Computed values

MgHg4Te5 in I-4m2 was studied in HSE06 hybrid DFT, where its calculated minimum direct band gap equals 0.44 eV, its bandgap calculated with spin–orbit coupling (SOC) equals 0.15 eV, its theoretical density equals 6.95 g/cc and its energy relative to the most stable decomposition products equals 5 meV/atom.

BaCu9Ge4 in I4/mcm was studied in r2SCAN meta-GGA, where its modulus of elasticity in shear equals 60 GPa and its modulus of elasticity in tension equals 154 GPa.

α-MoO3 in Pnma (scheme: MBD-FI, parts: layers) was studied in HSE06 without dispersion (on r2SCAN+D4's structures), where its HSE06 exfoliation energy without dispersion correction equals -5.5 meV Å⁻².

Within r2SCAN meta-GGA, NdCu2Ge2(104) surface in I4/mmm is found to have a surface energy per unit area of 1.2 J/m^2.

Within HSE06 hybrid DFT, SrAu2O4 in I4_1/a is found to have a calculated energy gap of 3.3 eV.

TiMoTc(011) surface in Cmcm was studied in r2SCAN+rVV10, where its surface energy per unit area equals 3.5 J/m^2.

YTa3N6 in P21/m was studied in DFT (PBEsol), where its modulus of elasticity in shear equals 119 GPa and its modulus of elasticity in tension equals 309 GPa.

The dilute limit of Pt doping in Zr3NbC4 in R-3m was studied in r2SCAN meta-GGA, where its Pt solution enthalpy equals 2.27 eV, its ΔH_sol(Pt) at saturation equals 3.13 eV and its ΔV per Pt atom equals 16.5 Å³.

Ba2ZnSe3 in Pnma was studied in r2SCAN+rVV10, where its mean atomic volume equals 29 Å^3/atom.

ScTe2 in Immm was studied in r2SCAN+rVV10, where its mean atomic volume equals 27 Å^3/atom.

Co24Pt5 in I-43m was studied in r2SCAN meta-GGA, where its theoretical density equals 11.76 g/cc, its energy relative to the most stable decomposition products equals 43 meV/atom, its atomization energy per atom equals 4.93 eV per atom and its electronic density of states at the Fermi level N(EF) equals 0.87 per eV per atom.

L12 ScGa3 in Pm-3m was studied in r2SCAN meta-GGA, where its enthalpy of formation equals -0.5 eV per atom.

Cu6MgS6 in R-3m was studied in r2SCAN meta-GGA, where its mean atomic volume equals 17 Å^3/atom.

Within DFT (PBEsol), Zr5N2(311) surface in C2/c is found to have a surface energy per unit area of 2.2 J/m^2.

Sc3AlN2 in P63/mmc was studied in r2SCAN meta-GGA, where its surface energy γ of the lowest-energy face in its most stable termination equals 1.38 J/m^2 and its work function Φ for the most stable facet and termination equals 3.09 eV.

Ba8V2ON8 in P-1 (spin polarization neglected) was studied in r2SCAN+rVV10, where its theoretical density equals 5.71 g/cc and its atomization energy per atom equals 4.94 eV per atom.

Pd5Se4 in P21/c was studied in r2SCAN meta-GGA, where its magnetic moment equals 0.0 μB per atom.

Within HSE06 with spin-orbit coupling where it matters, at 300 K, BaIn2P2 in P21/m is found to have a HSE06 hole DOS mass of 0.93 m0.

Within HSE06 hybrid DFT, MgTa2N4 in Cmcm is found to have a calculated energy gap of 1.3 eV.

Within r2SCAN meta-GGA, V7Mo in R-3m is found to have a theoretical density of 6.89 g/cc, an energy relative to the most stable decomposition products of 16 meV/atom, an atomization energy per atom of 4.83 eV per atom and an electronic density of states at the Fermi level N(EF) of 1.27 per eV per atom.

Within r2SCAN meta-GGA, PdRh2Se4 in C2/m is found to have a theoretical density of 7.73 g/cc, an energy relative to the most stable decomposition products of 47 meV/atom, an atomization energy per atom of 4.01 eV per atom and an electronic density of states at the Fermi level N(EF) of 0.52 per eV per atom.

Within r2SCAN meta-GGA, MnCo5Ga4(103) surface in P4/mmm is found to have a surface energy per unit area of 1.9 J/m^2.

Within r2SCAN meta-GGA, Al2S3 in R-3c is found to have a modulus of elasticity in shear of 60 GPa and a modulus of elasticity in tension of 151 GPa.

Within r2SCAN+rVV10, HfBeB4 in Cmmm is found to have an enthalpy of formation of -0.5 eV per atom.

Within DFT (PBEsol), Ti2NbSi2 in P4/mbm is found to have an incompressibility of 170 GPa.

Within r2SCAN meta-GGA, CuMg2InSe4 in Cm is found to have a magnetic moment of 0.0 μB per atom.

Within r2SCAN meta-GGA, CaLa2GeO6 in P21/c is found to have a theoretical density of 6.14 g/cc, an energy relative to the most stable decomposition products of 43 meV/atom and an atomization energy per atom of 6.19 eV per atom.

Within r2SCAN meta-GGA, LiBa2Fe2N3 in C2/c is found to have a mean atomic volume of 17 Å^3/atom.

Within HSE06 hybrid DFT, ordered ZnSe0.875S0.125 in F-43m (anion: Se) is found to have a hydrolysis reaction energy ΔE for H2Se generation of 0.57 eV per H₂O.

Within r2SCAN meta-GGA, alpha-Ta5Si3 is found to have a theoretical density of 13.03 g/cc, an energy relative to the most stable decomposition products of 52 meV/atom, an atomization energy per atom of 7.30 eV per atom and an electronic density of states at the Fermi level N(EF) of 0.41 per eV per atom. As measured, Ta5Si3 (I4/mcm) has a density of 13.06 g/cm³ (X-ray).

Within r2SCAN+rVV10, InSiTe3 in R-3 is found to have an enthalpy of formation of -0.3 eV per atom.

Within r2SCAN+D4, As3TeSe2 in P-3m1 is found to have a mean atomic volume of 24 Å^3/atom.